Within r2SCAN, B on C's site with added H near the interface of SiO2 on the polar faces of 4H-SiC (6.4 Å into the 4H-SiC from interface 1, the Si face, (0001), of 4H-SiC against SiO2) (remark: one site in one model; a metastable level in HSE06; the passivant doesn't stay bonded at the defect; the same calculation in HSE06 missed its lab check) is found to have a Fermi level above the 4H-SiC VBM at which charge states -1 and -2 have equal formation energy of 1.72 eV.